Calculated properties

Task: estimate the PBEsol result for Ta3Ge (I-4) (on the lattice of Ta3Si).
Answer: single-crystal elastic constant C33 391.6 GPa, single-crystal elastic constant C44 76.20 GPa, Poisson's ratio from the Hill-averaged bulk and shear moduli 0.339, speed of sound (longitudinal, polycrystalline) 4.759 km s⁻¹, isotropic aggregate V_S 2.350 km s⁻¹ and θ_D from the mean sound velocity 308.1 K

Q: What does PBEsol give for Zr2V2C3N (R-3m)?
A: The single-crystal elastic constant C33 is 430.4 GPa, the single-crystal elastic constant C44 is 197.8 GPa, the Poisson's ratio from the Hill-averaged bulk and shear moduli is 0.255, the speed of sound (longitudinal, polycrystalline) is 8.621 km s⁻¹, the isotropic aggregate V_S is 4.947 km s⁻¹ and the θ_D from the mean sound velocity is 747.5 K.